Simulation summary

## aqueous-phase [Ag(C2H8N2)2]+, roughly tetrahedral, singlet, ligand bound by 4 amine N; ligand, in any protonation state: ethylenediamine
ωB97M-V/SMD//B3LYP-D4 with no outer waters results
lowest Ag–N(amino) Wiberg bond order: 0.13
highest Ag–amine N Wiberg bond index to the ligand: 0.15